glassy SiO2 of low density, one HCl molecule, passing through a ring of 8 Si and 8 O at one periodic cell's bottleneck, centred 2.79 Å from the nearest atom of the undisturbed structure, closest contact 1.77 Å between H of the gas and O of the glass by PBE0-D3(BJ) on r2SCAN+rVV10 geometries (remark: not checked against measurements; the glass is a bond-switching model; the top is approximate, as no saddle converged) => barrier to permeation (highest point of the easiest path through the glass, relative to the free gas) -0.07 eV, barrier to diffusion (highest point of the easiest path through the glass, relative to the lowest site) 0.39 eV